According to r²SCAN+rVV10, Hg₄CdGa₂Te₈ (I4̄m2) has a calculated energy gap of 0.58 eV.

At the DFT-HSE06 level, Zn₁₆NbSi₁₅O₄₈ (P1) shows a calculated energy gap of 1.69 eV.

According to RPBE, Mg3Al2 (P4132) has a RPBE ΔE_ads(*H) of -0.27 eV.

According to DFT-r2SCAN, YRu2Si (Cmcm) has a net spin moment of 0.00 μ_B/atom.

According to DFT-HSE06, MgScCrS₄ (Imma) has a calculated minimum direct band gap of 2.67 eV.

At the RPBE level, YHf₂N₃ (C2/m) (slab: large) shows a RPBE ΔE_ads(*H) of -0.461 eV.

According to r²SCAN+rVV10, olivine-type LiScSiO₄ has a net spin moment of 0.00 μ_B/atom.

According to DFT-r2SCAN, v_Fe× in Fe₁₃Si₃ (Pm3̄m) (Fe-rich) has a formation energy of 1.04 eV.